DFT results

fluorinated monoclinic HfO$_{2}$(-111) with a surface F density of 18.3 × 10¹⁴ cm⁻², O atom (bonded to H and O, and to Hf of the surface; donating an H bond to F) of intact adsorbed H2O2, coverage 0.76 per nm²
functional: r²SCAN ΔSCF on r²SCAN+rVV10 geometries
remark: its lab check passed, but had no case like this; the surface is metastable, as it has a lower form; a bond of the surface opens; less sure, as electrons probably drifted into a level that the hole pulls down
E$_{B}$(O 1s) (adsorbate-free surface E$_{vac}$ = 0, calibrated to one experimental line): 541.52 eV
O 1s binding energy shift relative to the substrate peak: 3.68 eV
final-state relaxation term in BE(O 1s) − BE(substrate O 1s): 1.42 eV

Al$_{2}$O$_{3}$(0001) (α phase, clean surface), surface O atom (bonded to 3 Al, and to Al of the adsorbate; 0.2 Å below the adsorbate-free surface's top heavy atom; one of 3 alike) beside intact adsorbed AlMeCl2, coverage 0.73 per nm²
functional: HSE06 ΔSCF on r²SCAN+rVV10 geometries
remark: its lab check passed, but had no case like this
E$_{B}$(O 1s) (adsorbate-free surface E$_{vac}$ = 0, calibrated to one experimental line): 536.38 eV
O 1s binding energy shift relative to the substrate peak: 1.15 eV

α-cristobalite SiO2(101) with 4.9 single silanols per nm², surface O atom (bonded to H and Si, and to Cu of the adsorbate; 0.1 Å above the adsorbate-free surface's top heavy atom) beside the adsorbed product of the step O-Cu(hfac)* + HCOOH → O-Cu(O2CH)* + Hhfac (earlier: Cu(hfac)2 binds at O-H and loses hfac as Hhfac), coverage 0.61 per nm²
functional: PBEsol ΔSCF on r²SCAN+rVV10 geometries
remark: its lab check passed, but had no case like this; the product may have lower forms
E$_{B}$(O 1s) (adsorbate-free surface E$_{vac}$ = 0, calibrated to one experimental line): 539.48 eV
O 1s binding energy shift relative to the substrate peak: 1.54 eV